Simulation summary

Within ωB97M-V/SMD//B3LYP-D4, the fourth transition state in the aqueous cleavage of the Si-N bond of Si(NHSiH3)(NH2)2-NHSiH3 (a cluster model of silicon nitride) by H3PO4 with H3O⁺ (3 further explicit waters, etchant at 1 mol/L, its parts already together, associative path; at this point: Si-N breaks) is found to have a Si-N Wiberg bond order (bond to the leaving group) of 0.12, an intrinsic atomic orbital charge on the central Si of 1.80 e and an intrinsic atomic orbital charge on the leaving N of -1.00 e.
Within ωB97M-V/SMD//B3LYP-D4, the second activated complex in the rupture of the Si–N bond of Si(NH2)(OH)2–NH2 (a cluster mimicking silicon nitride) by H2F3⁻ in aqueous medium (3 further explicit waters, etchant at 1 mol/L, associative path; at this point: Si-N breaks and H transfer) is found to have a Si-N Wiberg bond order (bond to the leaving group) of 0.07, an intrinsic atomic orbital charge on the central Si of 1.94 e and an intrinsic atomic orbital charge on the leaving N of -0.86 e.
the first transition state in the aqueous cleavage of the Si-N bond of Si(NH2)2(OH)-NH2 (a cluster model of silicon nitride) by H2F3⁻ (3 further explicit waters, etchant at 1 mol/L, associative path; at this point: Si-F forms) was studied in ωB97M-V/SMD//B3LYP-D4, where its Si-N Wiberg bond order (bond to the leaving group) equals 0.78, its intrinsic atomic orbital charge on the central Si equals 1.81 e, its intrinsic atomic orbital charge on the leaving N equals -1.01 e and its Si-F Wiberg bond order (forming bond) equals 0.14.
Within ωB97M-V/SMD//B3LYP-D4, the first TS of aqueous Si–N bond scission in the silicon nitride cluster model SiF3–NHSi(NH2)3 by the F⁻ anion (3 further explicit waters, etchant at 1 mol/L, associative path; at this point: Si-F forms) is found to have a Si-N Wiberg bond order (bond to the leaving group) of 0.86, an intrinsic atomic orbital charge on the central Si of 2.05 e, an intrinsic atomic orbital charge on the leaving N of -1.22 e and a Si-F Wiberg bond order (forming bond) of 0.05.
INT3 of OH⁻ attack on the Si-N bond of the Si₃N₄ cluster model Si(NH2)3-NH2 in aqueous solution (6 further explicit waters, etchant at 1 mol/L, associative path; at this point: adduct) was studied in ωB97M-V/SMD//B3LYP-D4, where its Si-N Wiberg bond order (bond to the leaving group) equals 0.32, its intrinsic atomic orbital charge on the central Si equals 1.72 e, its intrinsic atomic orbital charge on the leaving N equals -0.78 e and its Si-O Wiberg bond order (new bond) equals 0.63.
Within ωB97M-V/SMD//B3LYP-D4, the fourth intermediate in the aqueous cleavage of the Si-N bond of Si(NHSiH3)(OH)2-NHSiH3 (a cluster model of silicon nitride) by acid hydrolysis with H3O⁺ (3 further explicit waters, etchant at 1 mol/L, associative path; at this point: adduct) is found to have a Si-N Wiberg bond order (bond to the leaving group) of 0.44, an intrinsic atomic orbital charge on the central Si of 1.83 e and an intrinsic atomic orbital charge on the leaving N of -0.93 e.
the first intermediate in the aqueous cleavage of the Si-N bond of Si(NH2)F2-NHSiH3 (a cluster model of silicon nitride) by HF with HCl (3 further explicit waters, etchant at 1 mol/L, its parts already together, associative path; at this point: adduct) was studied in ωB97M-V/SMD//B3LYP-D4, where its Si-N Wiberg bond order (bond to the leaving group) equals 0.81, its intrinsic atomic orbital charge on the central Si equals 1.96 e and its intrinsic atomic orbital charge on the leaving N equals -1.20 e.
Within ωB97M-V/SMD//B3LYP-D4, the third intermediate in the aqueous cleavage of the Si-N bond of SiF2-NH in the ring SiF2NH(SiH2NH)3 (a cluster model of silicon nitride) by OH⁻ (3 further explicit waters, etchant at 1 mol/L, associative path; at this point: adduct) is found to have a Si-N Wiberg bond order (bond to the leaving group) of 0.54, an intrinsic atomic orbital charge on the central Si of 1.88 e, an intrinsic atomic orbital charge on the leaving N of -1.01 e and a Si-O Wiberg bond order (new bond) of 0.74.
Within ωB97M-V/SMD//B3LYP-D4, the first transition state in the aqueous cleavage of the Si-N bond of SiF3-NHSiH3 (a cluster model of silicon nitride) by acid hydrolysis with H3O⁺ (no further explicit waters, etchant at 1 mol/L, associative path; at this point: Si-O forms) is found to have a Si-N Wiberg bond order (bond to the leaving group) of 0.63, an intrinsic atomic orbital charge on the central Si of 2.13 e, an intrinsic atomic orbital charge on the leaving N of -0.98 e and a Si-O Wiberg bond order (forming bond) of 0.07.
Within ωB97M-V/SMD//B3LYP-D4, the silicon nitride cluster model SiF3-N(SiH3)2 in the second intermediate state of its Si–N bond-breaking reaction with aqueous OH⁻ (6 further explicit waters, etchant at 1 mol/L, associative path; at this point: adduct) is found to have a Si-N Wiberg bond order (bond to the leaving group) of 0.58, an intrinsic atomic orbital charge on the central Si of 1.89 e and an intrinsic atomic orbital charge on the leaving N of -1.33 e.
the third intermediate in the aqueous cleavage of the Si-N bond of Si(NH2)2(OH)-N(SiH3)2 (a cluster model of silicon nitride) by HF2⁻ with NH4⁺ (3 further explicit waters, etchant at 1 mol/L, its parts already together, associative path; at this point: adduct) was studied in ωB97M-V/SMD//B3LYP-D4, where its Si-N Wiberg bond order (bond to the leaving group) equals 0.61, its intrinsic atomic orbital charge on the central Si equals 1.83 e and its intrinsic atomic orbital charge on the leaving N equals -1.33 e.
Within ωB97M-V/SMD//B3LYP-D4, the fourth intermediate in the aqueous cleavage of the Si-N bond of Si(NH2)3-N(SiH3)2 (a cluster model of silicon nitride) by HF with H3PO4 (3 further explicit waters, etchant at 1 mol/L, its parts already together, associative path; at this point: adduct) is found to have a Si-N Wiberg bond order (bond to the leaving group) of 0.76, an intrinsic atomic orbital charge on the leaving N of -1.33 e and a Si-O Wiberg bond order (new bond) of 0.73.